crystal	method	remark	result
a single Mn adatom on monolayer WS2 under 3% of biaxial tension	r2SCAN+rVV10	may depend on the cell and k-mesh; functionals disagree on its spin	nearest-neighbour distance to S at the saddle point for the most facile hop 2.52 angstrom; zTS − z_top(clean) for the lowest-barrier hop 1.85 angstrom; Bader charge at the saddle point of the lowest-barrier hop 0.77 e; Hirshfeld spin moment (absolute value) of the diffusing adatom at the top of the lowest hopping barrier 5.52 μB
a single Ga adatom on monolayer 1T-SnS2	r2SCAN+rVV10	may depend on the cell and k-mesh	nearest-neighbour distance to S at the saddle point for the most facile hop 2.63 angstrom; zTS − z_top(clean) for the lowest-barrier hop 1.90 angstrom; Bader charge at the saddle point of the lowest-barrier hop 0.66 e; Hirshfeld spin moment (absolute value) of the diffusing adatom at the top of the lowest hopping barrier 0.00 μB
single Re adatom on a MoS2 monolayer	r2SCAN+rVV10	the adatom is metastable, as it's lower once it enters or rearranges the surface	d(ad–S), shortest, most stable site 2.26 angstrom; adatom height at the lowest-energy site, relative to the outermost atom of the clean surface -0.08 angstrom; absolute Hirshfeld spin moment of the adatom at its most stable site 0.31 μB